First-principles data

Task: estimate the DFT (r2SCAN) result for cesium hexaiodoplatinate (Fm-3m) (+1.6% equibiaxial strain in (111)) (remark: doubtful).
Answer: hole effective mass (harmonic mean over directions) 1.018 m_e

Task: estimate the optB88-vdW result for LuCdAlC2 (P-4m2).
Answer: hole effective mass (harmonic mean over directions) 0.638 m_e

Task: estimate the DFT-PBEsol result for Ba1 O6 Sr1 Zr2 (Pmm2) (-1.5% axial strain along [010] at fixed cross-section) (remark: doubtful).
Answer: hole effective mass (harmonic mean over directions) 1.334 m_e

Q: What does optB88-vdW give for Hf1 O6 Sn1 Sr2 (C2/m) (pressurized to 4.5 GPa) (remark: doubtful)?
A: The hole effective mass (harmonic mean over directions) is 2.208 m_e.

Task: estimate the optB88-vdW result for Al2 Ga1 In2 Sb5 (Cm) ((001) in-plane biaxial strain of -4.5%, no out-of-plane cell relaxation).
Answer: hole effective mass (harmonic mean over directions) 0.113 m_e

Q: What does DFT-PBE give for Ba1 Ce1 Cl3 N1 (Ima2) ((001) in-plane biaxial strain of +3.6%, no out-of-plane cell relaxation) (remark: doubtful)?
A: The hole effective mass (harmonic mean over directions) is 3.709 m_e.

Q: What does DFT (LDA) give for Ba1 Hf1 O7 Ti2 (Imma)?
A: The hole effective mass (harmonic mean over directions) is 0.665 m_e.

Task: estimate the DFT-PBE result for Ga3AlN4 (Pm) (-2% biaxial strain in the (001) plane).
Answer: hole effective mass (harmonic mean over directions) 0.558 m_e, energy relative to the unstrained structure 11.08 meV atom⁻¹ and average in-plane stress (tensile positive) -7.814 GPa

Q: What does mBJ give for As2 Ga5 P1 Sb2 (Cm)?
A: The hole effective mass (harmonic mean over directions) is 0.144 m_e.

Q: What does DFT-PBEsol give for BaCaHf2O6 (Pm) (+2.25% uniaxial strain along [010], other dimensions held) (remark: doubtful)?
A: The hole effective mass (harmonic mean over directions) is 1.753 m_e.

Q: What does DFT (LDA) give for Mo4 S3 Te5 (Cm) (remark: doubtful: the gap is so narrow that the bands may be inverted)?
A: The hole effective mass (harmonic mean over directions) is 1.157 m_e.

Q: What does DFT (r2SCAN) give for Ba1 Mg1 O7 Te2 (Ama2) (remark: doubtful)?
A: The hole effective mass (harmonic mean over directions) is 1.784 m_e.

Task: estimate the DFT-PBE result for C2 Si1 Ti1 (P3m1) (remark: doubtful).
Answer: hole effective mass (harmonic mean over directions) 1.953 m_e

Task: estimate the GLLB-SC result for a sheet of PdTe2 (-2% biaxial strain in its plane).
Answer: hole effective mass (harmonic mean over directions) 0.287 m_e

Task: estimate the GLLB-SC result for Cd1 Pb6 Se8 Zn1 (P2/m).
Answer: hole effective mass (harmonic mean over directions) 0.256 m_e

Q: What does DFT-PBE give for SnGeSeS3 (P1) (-0.5% uniaxial strain along [001]) (remark: doubtful)?
A: The hole effective mass (harmonic mean over directions) is 0.824 m_e.

Task: estimate the DFT-PBE result for Cd4S3Se (P-43m).
Answer: hole effective mass (harmonic mean over directions) 0.246 m_e

Task: estimate the rVV10 result for Al1 B1 N2 (Pmm2) (pressurized to 4.5 GPa).
Answer: hole effective mass (harmonic mean over directions) 1.293 m_e

Task: estimate the PBE+D3 result for 8H-silicon carbide ((0001) in-plane biaxial strain of +1.6%, no out-of-plane cell relaxation).
Answer: hole effective mass (harmonic mean over directions) 0.504 m_e
As measured, unstrained SiC (α, P63mc) has a hole mass of 1 m_e (weighted average).

Task: estimate the DFT-PBEsol result for ZrSiO4 (Cmmm).
Answer: hole effective mass (harmonic mean over directions) 1.676 m_e

Task: estimate the GLLB-SC result for a 2D sheet of Cu2 S2 Se2 W1 (strained -0.8% along both in-plane axes).
Answer: hole effective mass (harmonic mean over directions) 0.502 m_e

Task: estimate the DFT-PBE result for Ba2TiSnO6 (Pmm2) (remark: doubtful).
Answer: hole effective mass (harmonic mean over directions) 1.163 m_e

Q: What does DFT-PBEsol give for a 2D sheet of Sb2 Se1 Te2 (uniaxial ε = +1.5% along the shortest lattice translation) (remark: doubtful)?
A: The hole effective mass (harmonic mean over directions) is 0.727 m_e.

Q: What does DFT (r2SCAN) give for cubic cesium lead triiodide?
A: The hole effective mass (harmonic mean over directions) is 0.155 m_e.